Within rev-vdW-DF2, rhombohedral Bi (R-3m) (-1% biaxial strain in the (10-10) plane) is found to have a calculated VBM–CBM gap of 0.00 eV. As measured, unstrained Bi (R-3m) has a smallest direct gap of 0.01 eV (semimetal, gap at L point, approximate).
Within SOGGA11, Hf2TiCrN4 (Imma) (62% unlike-species pairs, Imma ordering) is found to have a calculated VBM–CBM gap of 0.00 eV.
Within LAK, Chevrel-phase Mo3S4 (under an applied pressure of 9 GPa) is found to have a calculated VBM–CBM gap of 0.00 eV. When Mo3S4 (Mo6PbS8 type, R-3) at ambient pressure is measured, the band gap is 0 eV (a metal, no gap).
Within SOGGA, TiPd3 (Pmmn) (under biaxial strain of +1.5% in the (001) plane) is found to have a calculated VBM–CBM gap of 0.00 eV.
Within r2SCAN, ZnHgSb (P63mc) (on the lattice of ZnAuSb) is found to have a calculated VBM–CBM gap of 0.00 eV.
Within PBEsol, NbFe2Ni5 (I4/mmm) is found to have a calculated VBM–CBM gap of 0.00 eV.
Ca5Ga4Ge (P4/mmm) (constrained to the Ca5Ga4Sn lattice) was studied in HSE06, where its calculated VBM–CBM gap equals 0.00 eV.
La2Ni4CuSi3 (P-4m2) was studied in rSCAN, where its calculated VBM–CBM gap equals 0.00 eV.